DFT results

tungsten disulfide (space group P63/mmc), (0001) plane strained biaxially by +3% by PBE+D3(BJ) -> frequency of the lowest Γ-point optical mode (negative values denote imaginary frequencies) 27.04 cm-1, mean electronic dielectric constant ε∞ 12.07; vs experiment: unstrained WS2 (3R, R3m): electronic permittivity = 6.8 (along c, 77 K, derived from reflectance at 0.83 um, liquid-nitrogen temperature)